Calculated properties

Within r2SCAN, Zr4CSb2N (P-3m1) is found to have a Zr-4d N(E<sub>F</sub>) per eV per Zr atom of 0.60, a C-2p N(E<sub>F</sub>) per eV per C atom of 0.096, a Sb-5s N(E<sub>F</sub>) per eV per Sb atom of 0.013, a Sb-5p N(E<sub>F</sub>) per eV per Sb atom of 0.44 and a N-2p N(E<sub>F</sub>) per eV per N atom of 0.069.
Within r2SCAN, tetragonal In<sub>6</sub>CuLa (P4/mmm, tetragonal) is found to have a La-5d N(E<sub>F</sub>) per eV per La atom of 0.40, a La-4f N(E<sub>F</sub>) per eV per La atom of 0.22, a Cu-3d N(E<sub>F</sub>) per eV per Cu atom of 0.035, an In-5s N(E<sub>F</sub>) per eV per In atom of 0.063 and an In-5p N(E<sub>F</sub>) per eV per In atom of 0.19.
hexagonal cupric sulfide (CuS) (P6<sub>3</sub>mc, hexagonal) was studied in r2SCAN, where its Cu-3d N(E<sub>F</sub>) per eV per Cu atom equals 0.60 and its S-3p N(E<sub>F</sub>) per eV per S atom equals 0.87.
orthorhombic GaAu<sub>8</sub> (Immm, orthorhombic) was studied in r2SCAN, where its Au-5d N(E<sub>F</sub>) per eV per Au atom equals 0.098, its Ga-4s N(E<sub>F</sub>) per eV per Ga atom equals 0.15 and its Ga-4p N(E<sub>F</sub>) per eV per Ga atom equals 0.48.
Within r2SCAN, one-dimensional long-period superstructure Cu<sub>3</sub>Pd (P4/mmm, tetragonal) is found to have a Pd-4d N(E<sub>F</sub>) per eV per Pd atom of 0.14 and a Cu-3d N(E<sub>F</sub>) per eV per Cu atom of 0.10.
orthorhombic Ir<sub>2</sub>Mg<sub>5</sub>Y (Immm, orthorhombic) was studied in r2SCAN, where its Y-4d N(E<sub>F</sub>) per eV per Y atom equals 0.59 and its Ir-5d N(E<sub>F</sub>) per eV per Ir atom equals 0.31.
tetragonal Sn<sub>4</sub>GaMg<sub>5</sub> (P4/mmm, tetragonal) was studied in r2SCAN, where its Ga-4s N(E<sub>F</sub>) per eV per Ga atom equals 0.10, its Ga-4p N(E<sub>F</sub>) per eV per Ga atom equals 0.55, its Sn-5s N(E<sub>F</sub>) per eV per Sn atom equals 0.076 and its Sn-5p N(E<sub>F</sub>) per eV per Sn atom equals 0.47.
Within r2SCAN, orthorhombic SnCuMn<sub>2</sub>Ge (Pmma, orthorhombic) is found to have a Mn-3d N(E<sub>F</sub>) per eV per Mn atom of 0.62, a Cu-3d N(E<sub>F</sub>) per eV per Cu atom of 0.073, a Sn-5s N(E<sub>F</sub>) per eV per Sn atom of 0.030, a Sn-5p N(E<sub>F</sub>) per eV per Sn atom of 0.20, a Ge-4s N(E<sub>F</sub>) per eV per Ge atom of 0.022 and a Ge-4p N(E<sub>F</sub>) per eV per Ge atom of 0.28.
Within r2SCAN, rhombohedral Cu<sub>6</sub>Pd<sub>12</sub>Mn (R-3, rhombohedral) is found to have a Mn-3d N(E<sub>F</sub>) per eV per Mn atom of 0.16, a Pd-4d N(E<sub>F</sub>) per eV per Pd atom of 1.05 and a Cu-3d N(E<sub>F</sub>) per eV per Cu atom of 0.24.
Within r2SCAN, TiTaNi14 (P4/mmm) is found to have a Ti-3d N(E<sub>F</sub>) per eV per Ti atom of 0.24, a Ta-5d N(E<sub>F</sub>) per eV per Ta atom of 0.26 and a Ni-3d N(E<sub>F</sub>) per eV per Ni atom of 0.76.
trigonal Ag<sub>4</sub>Mg<sub>3</sub>Sc<sub>2</sub> (P-3m1, trigonal) was studied in r2SCAN, where its Sc-3d N(E<sub>F</sub>) per eV per Sc atom equals 1.42 and its Ag-4d N(E<sub>F</sub>) per eV per Ag atom equals 0.058.
tetragonal NbTi<sub>3</sub> (I4/mmm, tetragonal) was studied in r2SCAN, where its Ti-3d N(E<sub>F</sub>) per eV per Ti atom equals 1.00 and its Nb-4d N(E<sub>F</sub>) per eV per Nb atom equals 0.86.
Hf2Ti3Ga4 (P21/c) was studied in r2SCAN, where its Hf-5d N(E<sub>F</sub>) per eV per Hf atom equals 0.71, its Ti-3d N(E<sub>F</sub>) per eV per Ti atom equals 0.93, its Ga-4s N(E<sub>F</sub>) per eV per Ga atom equals 0.009 and its Ga-4p N(E<sub>F</sub>) per eV per Ga atom equals 0.14.
Within r²SCAN+rVV10, trigonal NbTaCS<sub>2</sub> (P3m1, trigonal) is found to have a Ta-5d N(E<sub>F</sub>) per eV per Ta atom of 0.34, a Nb-4d N(E<sub>F</sub>) per eV per Nb atom of 0.42, a C-2p N(E<sub>F</sub>) per eV per C atom of 0.12 and a S-3p N(E<sub>F</sub>) per eV per S atom of 0.23.
Within r²SCAN+rVV10, orthorhombic BiAlSr (Pnma, orthorhombic) is found to have a Sr-4d N(E<sub>F</sub>) per eV per Sr atom of 0.10, an Al-3p N(E<sub>F</sub>) per eV per Al atom of 0.19, a Bi-6s N(E<sub>F</sub>) per eV per Bi atom of 0.015 and a Bi-6p N(E<sub>F</sub>) per eV per Bi atom of 0.11.
Within r2SCAN, tetragonal Ga<sub>3</sub>Ag<sub>5</sub>Ba<sub>2</sub> (P-4m2, tetragonal) is found to have a Ba-5d N(E<sub>F</sub>) per eV per Ba atom of 0.49, an Ag-4d N(E<sub>F</sub>) per eV per Ag atom of 0.044, a Ga-4s N(E<sub>F</sub>) per eV per Ga atom of 0.053 and a Ga-4p N(E<sub>F</sub>) per eV per Ga atom of 0.46.